DFT results

amorphous In-Zn-O with In:Zn = 2:1, H atom (of a hydroxyl; nearest O at 0.971 and 2.10 Å; its O has Zn at 2.03 Å (which has 5 O), Zn at 2.05 Å (4 O), Zn at 2.18 Å (6 O)) at interstitial H (charge -1; as a hydroxyl; nearest metals Zn at 2.4 Å, Zn at 2.5 Å, Zn at 2.5 Å, Zn at 2.6 Å and In at 3.0 Å) | r²SCAN (remark: such values missed their lab check, which had only other elements; a learned potential made the glass; it may ionize in a larger cell; metals trap two of the electrons, and in HSE06 such forms are almost never as stable as charge +1) | quadrupolar coupling C_Q(²H): 0.279 MHz | ηQ: 0.06
the aqueous cleavage of the Si-O bond of Si(OH)2-O in the ring Si(OH)2O(Si(OH)2O) (a cluster model of strained SiO2) by H3PO4, 3 further explicit waters, etchant at 1 mol/L, an alternative to the lowest path found, associative path | LC-ωPBE-D3(BJ)/SMD//B3LYP-D4 (remark: this method missed its lab check; a structure keeps a stray imaginary mode) | Gibbs free energy barrier at 25 °C (largest rise from the reactants or any preceding minimum): 22.1 kJ mol⁻¹
α-Al2O3 [R-3c], pair made of a carbon atom occupying an oxygen lattice site and an yttrium atom occupying an aluminum lattice site (C_{O}–Y_{Al}), charge -1, spin 1/2, about C1 symmetry, nucleus: O with 3 Al at 1.81 to 1.95 Å and 1 Y at 2.12 Å, 4.2 Å from the atom with the most spin | r²SCAN on HSE06 geometries (remark: in a test radical the isotropic part was over 25% off the all-electron value) | a_iso(¹⁷O): -11.0 MHz | ¹⁷O dipolar hyperfine coupling T (A∥ = a_iso + 2T): -3.15 MHz
H-covered Al0.25Ga0.75N(0001), band of the Ga-H stretch of GaH bonded to three N (2 modes per cell) at the reacting site before the step H* + H* → H2(g) (at two neighbouring top atoms (Ga-H and Ga-H); with H on three top atoms in four), 1.0 nm² supercell | PBEsol | intensity-weighted mean harmonic frequency: 1960 cm^-1
a-HfO2 on a-In3GaZn2O8, O atom (bonded to 1 Zn at 1.95 Å and 2 Hf at 2.09 to 2.16 Å; 3.1 Å from the defect's centre; 0.2 Å into the amorphous HfO2 from the interface) at interstitial O (charge -2; 0.8 Å into the amorphous In3GaZn2O8 from the interface) in a stack | HSE06 (remark: one small model of the interface; includes a wider rearrangement of the stack) | q_IAO(O) in the ground state: -0.99 e
diamond cubic Si [Fd-3m], interstitial Si, net spin 1 μB at charge +1 and 0 μB at charge 0, in a metastable form at charge 0 | r²SCAN + one-dimensional multiphonon theory with HSE06 coupling (remark: one charge is never the lowest (negative U); one vibration describes it poorly; from an extrapolated curve; near or past the s-wave limit, so it only shows fast capture; such values missed their lab check badly, and real capture can be far faster) | direct multiphonon-emission cross section for conduction-band electron capture at 300 K, q = +1: 1.5e-13 cm²
wurtzite ZnS with Ca on 8.33% of the cation sites, stress-free, one quasi-random Zn44Ca4S48 cell | HSE06 (remark: not checked against measurements) | thickness-mode electromechanical coupling coefficient kt²: 2.2 %
surface-fluorinated monoclinic HfO2(-111) (F coverage: 18.3 atoms/nm²), ligand transfer F* + SiF2Cl2 → Cl* + SiF3Cl, which hands Cl to a top Hf atom (originally bonded to 5 F and 3 O), surface unit cell of 1.31 nm² | r²SCAN+rVV10 (remark: not checked against measurements; other bonds change too; the product has a lower form; the starting site has a lower form; the surface is metastable, as it has a lower form) | energy change of reaction, separated reactants to products after desorption: 0.73 eV | desorption energy (E_des) of the gas-phase product: 0.85 eV